Computed values

- rhombohedral BiSbS₃ [R3m], (011̄8) surface: r2SCAN surface energy 0.16 J/m2
- trigonal AlGe₂Si₂As [P3m1], (101̄3) surface: r2SCAN (remark: may be polar) surface energy 1.27 J/m2
- triclinic LiMoOBrF₄ [P1], (011̄) surface: r2SCAN+rVV10 surface energy 0.25 J/m2
- cubic K₄In₄Ge₁₉ [P4̄3n], (210) surface: r2SCAN (remark: may be polar) surface energy 0.66 J/m2
- tetragonal Sr₄Sb₂Te [I4̄2d], (100) surface, different surface termination: r2SCAN+rVV10 (remark: may be polar) surface energy 0.86 J/m2
- monoclinic Bi₃Ti₃O₁₁ [P2/c], (101̄) surface: r2SCAN (remark: may be polar) surface energy 0.84 J/m2
- orthorhombic Hg₃Te₂I₂ [Cmm2], (112) surface: r2SCAN+rVV10 surface energy 0.27 J/m2
- CaPtSi [P213], (502) surface: r2SCAN surface energy 1.30 J/m2
- hexagonal NbAlB₄ [P6/mmm], (0001) surface: PBEsol surface energy 1.65 J/m2
- ThSi2 [P6/mmm], (10-10) surface: r2SCAN surface energy 0.98 J/m2
- Zn2NI [Pbca], (010) surface: r2SCAN+rVV10 surface energy 0.71 J/m2
- hexagonal Hf₃Cu₄Si₂ [P6̄2m], (101̄0) surface: r2SCAN surface energy 2.28 J/m2